First-principles data

[DFT (r2SCAN)] norsethite barium magnesium carbonate in R-3c, #167: average self-force constant of Ba = 89 N/m, average self-force constant of Mg = 162 N/m, average self-force constant of C = 910 N/m, average self-force constant of O = 397 N/m
[DFT (r2SCAN)] Cu2S in P43212: u_rms,∥c(Cu, 298 K) = 0.120 Å, r.m.s. amplitude of thermal vibration of Cu transverse to the c-axis at T = 298 K = 0.114 Å, u_rms,∥c(S, 298 K) = 0.098 Å, r.m.s. amplitude of thermal vibration of S transverse to the c-axis at T = 298 K = 0.093 Å